Simulation summary

Crystal & Symmetry & System & Functional & Theoretical smallest direct gap [eV] \\
\hline
S2 Se1 Zn3 & P3m1 & +2% biaxial strain in the (0001) plane & WC & 1.667 \\